DFT results

Calculations on orthorhombic Y2Cd3Pb3 (Pmmm) with r²SCAN yield a number of electrons in occupied 4d states per Y atom of 2.4, an occupied Y 4d band centre relative to E_F of -2.11 eV, a number of electrons in occupied 4d states per Cd atom of 10, an occupied Cd 4d band centre relative to E_F of -9.23 eV, a number of electrons in occupied 6s states per Pb atom of 1.7 and an occupied Pb 6s band centre relative to E_F of -8.83 eV. Calculations on Sr2ZnTe3 (Pnma) with r2SCAN+rVV10 shifted to the HSE06 gap yield a theoretical offset of the absorption onset above the band gap of 0.23 eV, a lowest photon energy with direct absorption coefficient α_dir ≥ 10 μm⁻¹ of 2.98 eV, a coefficient of direct absorption for 589 nm light of 0.00 per μm and a theoretical maximum power conversion efficiency of a 0.5 μm thick solar cell from direct absorption of 12.6 %. Calculations on monoclinic RbTl2BSe3 (P21/m) with HSE06 yield a theoretical bandgap energy of 1.70 eV. With r²SCAN, we obtain for LaPd2InGa2 (P-3m1) a gallium 4p density of states at the Fermi energy per eV per gallium atom of 0.48. With r2SCAN+rVV10, we obtain for monoclinic Sr2LaInTe4 (P2/m) a bulk-to-shear modulus ratio of 1.79, a v_l of 3.45 km s⁻¹, a transverse sound velocity of 1.95 km s⁻¹, a mean sound speed of 2.17 km s⁻¹, a Debye temperature T_D of 195 K and a lower limit of lattice thermal conductivity of 0.37 W m-1 K-1. With r²SCAN, we obtain for Zr6Ir5Cu (Immm) a hyperbolic bandwidth of 0.00 eV and an average interband ε₂ between 800 and 2500 nm of 37. Calculations on monoclinic NaTlAgCl3 (P21/m) with HSE06 yield a theoretical bandgap energy of 3.43 eV. With r²SCAN, we obtain for tetragonal TaNbMn (I4mm) a minimum Ta–Mn interatomic distance of 2.65 Å and a minimum Nb–Mn interatomic distance of 2.66 Å.